## LaY2ScP4 (Imma), Imma order with 62% unlike pairs
r2SCAN results
theoretical bandgap: 0.00 eV

## Na2PtC6N6 (P-31m), +1% biaxial strain in the (0001) plane
mTASK results
remark: doubtful
directionally averaged hole effective mass (harmonic mean): 4.490 m_0

## trigonal W$_{2}$Si (P$\bar{3}$1m, No. 162), +2% equibiaxial strain in (0001), other strain components zero
PBEsol results
N(E) within ~0.2 eV of E$_{F}$: 0.435 states/eV per atom
total energy per atom referenced to zero strain: 15.46 meV per atom
direction-averaged in-plane stress σ$_{ip}$ (positive for tension): 6.847 GPa

## tetragonal Cd$_{2}$Zn$_{3}$Se$_{5}$ (I$\bar{4}$m2, No. 119), +3.6% equibiaxial strain in (001), other strain components zero
r2SCAN results
average electron effective mass: 0.10 m_0

## monoclinic Zr$_{2}$S$_{3}$Se (Cm, No. 8)
HLE17 results
N(E) within ~0.2 eV of E$_{F}$: 0.199 states/eV per atom

## trigonal InSnO$_{3}$ (P$\bar{3}$1m, No. 162)
r2SCAN results
Θ$_{D}$ (elastic): 310.5 K

## orthorhombic GaAlSe$_{3}$ (Cmc2$_{1}$, No. 36)
r2SCAN+D3(BJ) results
a-axis lattice constant: 3.788 Å
lattice constant b: 19.71 Å
lattice parameter c: 6.224 Å
crystal density: 4.769 g/cm^3
average nearest-neighbor distance ⟨d$_{NN}$⟩: 2.405 Å
shortest Se–X distance (X in the first shell): 2.357 Å

## In4Ga2Te3Se3 (P3m1)
r2SCAN+D3(BJ) results
theoretical bandgap: 0.66 eV